Task: estimate the MACE-MPA-0 (machine-learned potential) result for GaAl$_3$N$_2$P$_2$ (P3m1, trigonal).
Answer: isotropic shear modulus μ (Hill approximation) 43.26 GPa, Hill-averaged Young's modulus 113.3 GPa, second-order elastic constant C$_{11}$ 146.4 GPa, second-order elastic constant C$_{12}$ 65.73 GPa, second-order elastic constant C$_{13}$ 66.80 GPa and second-order elastic constant C$_{33}$ 209.9 GPa

Task: estimate the PBEsol result for H4SnNI3 (R3).
Answer: average electron effective mass 0.32 m0

Q: What does HSE06 give for Sc5YN6 (Pmmm)?
A: The calculated energy gap is 0.9 eV.

Q: What does PBEsol+D3(BJ) give for CsLiCdS$_2$ (I$\bar{4}$m2, tetragonal)?
A: The V/N is 23 Å³/atom.

Task: estimate the PET-OMat-S (machine-learned potential) result for TiWSi (P4/nmm) (on the lattice of TiVSi).
Answer: frequency of the lowest Γ-point optical mode (negative values denote imaginary frequencies) 147.1 cm^-1

Q: What does HSE06 give for Li$_3$PSe$_3$S (Cm, monoclinic)?
A: The density ρ is 3.014 g/cm3, the average nearest-neighbor distance is 2.261 Å, the lattice parameter along the a axis is 8.213 Å, the b-axis length is 8.242 Å, the unit-cell parameter c is 6.596 Å and the lattice angle β of the conventional cell is 127.7 degrees.

Task: estimate the r2SCAN+D3(BJ) result for SnPt$_2$S$_2$Se$_4$ (C2, monoclinic) (remark: doubtful).
Answer: average electron effective mass 0.68 m0

Q: What does PET-MAD-S 1.6 (machine-learned potential) give for GaAl$_2$N$_2$P (Cm, monoclinic) (remark: without LO-TO splitting)?
A: The top zone-centre optical mode is 681 cm^-1.